DFT results

DD-PBE0 on HSE06 geometries gives a S-on-O substitution adjacent to a Li-on-Ga substitution in monoclinic Ga₂O₃ (q = +1, S = 1/2, Ga site (4 O neighbors, d_avg = 1.84 Å) and O site (3 Ga neighbors, d_avg = 1.91 Å), point group ~C1) (remark: this charge is never the stable one) a total net spin on gallium atoms of 0.02 electrons, a total net spin on lithium atoms of 0.00 electrons, a total net spin on oxygen atoms of 0.32 electrons and a total net spin on sulfur atoms of 0.67 electrons.
r2SCAN on HSE06 geometries gives an Ir-on-Ga substitution in Ga1 In1 O4 Zn1 [P2/m] (Ga and Zn arranged in rows, 0 charge state, total spin 1, symmetry close to Cs) a total net spin on gallium atoms of 0.03 electrons, a total net spin on indium atoms of 0.00 electrons, a total net spin on iridium atoms of 1.39 electrons, a total net spin on oxygen atoms of 0.54 electrons and a total net spin on zinc atoms of 0.05 electrons.
PBEsol on HSE06 geometries gives a Zn-on-Ga substitution adjacent to an In-on-Ga substitution in Ga1 N1 (q = 0, S = 1/2, approximate Cs symmetry) a total net spin on gallium atoms of 0.00 electrons, a total net spin on indium atoms of 0.00 electrons, a total net spin on nitrogen atoms of 0.95 electrons and a total net spin on zinc atoms of 0.04 electrons.
DD-PBE0 on HSE06 geometries gives a S-on-O substitution adjacent to a Ga-on-Si substitution in low quartz (SiO₂) (q = +2, S = 1/2, approximately C1 symmetry) a total net spin on gallium atoms of 0.00 electrons, a total net spin on oxygen atoms of 0.26 electrons, a total net spin on sulfur atoms of 0.74 electrons and a total net spin on silicon atoms of 0.00 electrons.